{"formula": "layered perovskite SRO214", "case": "P_Ru center, on 1 of 5 sublattice sites", "xc": "HSE12", "remark": "doubtful: the average over energy may be far from the value at the Fermi level itself, and can even change the other way", "density of states N(E) averaged over approximately EF ± 0.4 eV [states/eV per atom]": 0.110}
{"formula": "RuSn2", "sg": "I4/mcm", "xc": "OFR2", "density of states N(E) averaged over approximately EF ± 0.4 eV [states/eV per atom]": 0.654}
{"formula": "TaNb₂MoS₈", "sg": "No. 25", "case": "neutral V_Nb center (site 1 of 2), 24-atom simulation cell", "xc": "HISS+SOC", "density of states N(E) averaged over approximately EF ± 0.4 eV [states/eV per atom]": 0.316}
{"formula": "Ca₃Mg₂Al₇", "sg": "No. 12", "xc": "DFT (LDA)", "density of states N(E) averaged over approximately EF ± 0.4 eV [states/eV per atom]": 0.412}
{"formula": "Pd₇CuP₂", "sg": "No. 69", "case": "Fe_Pd center (12-fold site), on 1 of 21 sublattice sites", "xc": "r²SCAN+rVV10", "density of states N(E) averaged over approximately EF ± 0.4 eV [states/eV per atom]": 0.492, "spin polarization near EF [%]": -9.52, "net spin magnetization integrated over the cell [μB]": 3.412, "highest spin magnetic moment among all atomic sites [μB]": 3.365}
{"formula": "Mn5Si3-type pentaniobium trisilicide", "case": "As_Si center, on 1 of 12 sublattice sites", "xc": "rMS-RPBEl", "density of states N(E) averaged over approximately EF ± 0.4 eV [states/eV per atom]": 0.609}
{"formula": "In₃O₄", "sg": "No. 141", "case": "Sn_In center (4-fold site), on 1 of 12 sublattice sites", "xc": "DFT (LDA)", "density of states N(E) averaged over approximately EF ± 0.4 eV [states/eV per atom]": 0.131}
{"formula": "Ag₅InSn", "sg": "No. 15", "xc": "OFR2", "density of states N(E) averaged over approximately EF ± 0.4 eV [states/eV per atom]": 0.264}
{"formula": "MgTi₅Ni₆", "sg": "No. 12", "case": "neutral Mg_Ti center (site 3 of 3), 24-atom simulation cell", "xc": "WC", "density of states N(E) averaged over approximately EF ± 0.4 eV [states/eV per atom]": 0.889}
{"formula": "Zn₃Pd₅", "sg": "No. 65", "xc": "DFT-PBEsol", "density of states N(E) averaged over approximately EF ± 0.4 eV [states/eV per atom]": 0.410}
{"formula": "TaTi₇N₄", "sg": "No. 12", "case": "dopants far apart", "xc": "mBEEF", "density of states N(E) averaged over approximately EF ± 0.4 eV [states/eV per atom]": 0.470}
{"formula": "Ru2Ni3CuAl6", "sg": "P4mm", "case": "neutral Cu-on-Ru antisite (site 2 of 2), 48-atom cell", "xc": "hybrid DFT (HSE06)", "density of states N(E) averaged over approximately EF ± 0.4 eV [states/eV per atom]": 0.237}
{"formula": "MnNi₃Te₃Se", "sg": "No. 160", "xc": "DFT (r2SCAN)", "density of states N(E) averaged over approximately EF ± 0.4 eV [states/eV per atom]": 0.624}
{"formula": "Mn₇InN₂", "sg": "No. 123", "xc": "hybrid DFT (HSE06)", "density of states N(E) averaged over approximately EF ± 0.4 eV [states/eV per atom]": 0.428, "spin polarization near EF [%]": -54.01, "highest spin magnetic moment among all atomic sites [μB]": 3.992}
{"formula": "HfNbO₄", "sg": "No. 113", "case": "neutral V_O center (next to 2 Hf and 1 Nb), 24-atom simulation cell", "xc": "HISS+SOC", "remark": "doubtful: the run may have ended in a false, metastable or unconverged electronic or spin state", "density of states N(E) averaged over approximately EF ± 0.4 eV [states/eV per atom]": 0.255}
{"formula": "YRhBC", "sg": "No. 129", "xc": "optB86b-vdW", "density of states N(E) averaged over approximately EF ± 0.4 eV [states/eV per atom]": 0.460}